Simulation summary

| Formula | Symmetry | Theory | Bulk modulus K [GPa] |
|---|---|---|---|
| Zr3SnC | Pm-3m | r2SCAN | 140 |
| Ni3InSbS2 | R-3m | r2SCAN | 84 |